Computed values

1. germanium monosulfide (GeS), free-standing 2D crystal: HISS (remark: doubtful) electron affinity 3.83 eV
2. Ni5Ga2Sb (space group I4/mmm), (100) surface, 7.5 Å film: DFT (PBEsol) calculated band gap 0.00 eV
3. cubic Cu₄InSb (space group F4̄3m), neutral copper on the indium site, 24-atom supercell, referenced to the pure elements: r²SCAN+rVV10+SOC (remark: doubtful) formation energy 0.05 eV
4. LaGe3 (space group R-3m), Si substituting for Ge (12-fold site), 11.1% Si: hybrid DFT (HSE06) density of states within about 0.4 eV of the Fermi level 0.345 states/eV per atom